DFT results

| Compound | Symmetry | Case | Method | Remark | top zone-centre optical mode [cm⁻¹] |
|---|---|---|---|---|---|
| MgCd3S3Se | No. 156 | - | HSE03 | without LO-TO splitting | 323 |
| PbSe2 | I4/mcm | +0.75% biaxial strain in the (001) plane | LDA | without LO-TO splitting | 258 |